Calculated properties

formula & space group & case & functional & remark & result \\
\hline
layer-doped t-HfO2 (P42/nmc, Zr cation fraction 50%, adjacent cation planes parallel to the polar phase's bc plane filled in succession) & - & variable-cell relaxation to zero stress, Hf16Zr16O64 supercell & r2SCAN meta-GGA & the same calculation in r2SCAN+rVV10 missed its lab check; functionals disagree widely & mean static dielectric constant at fixed strain 105.2; lowest principal clamped static permittivity ε^S 17.4; intermediate principal static κ at fixed strain 128.5; highest principal static k value at fixed strain 169.7 \\
bixbyite In2O3 & #206 & point defect B_In, off-center B at the In(C2) site, vacancy-interstitial-like geometry, charge-neutral, defect density 1e20 cm⁻³ & HSE06 (partly with r2SCAN force constants) + T-matrix and Boltzmann transport & the same calculation in r2SCAN missed its lab check & κ_lat at 300 K with the defects modeled as pure mass disorder 12.2 W/(m·K); lattice thermal conductivity κL at 300 K including only the force-constant perturbation of the defect 8.32 W/(m·K) \\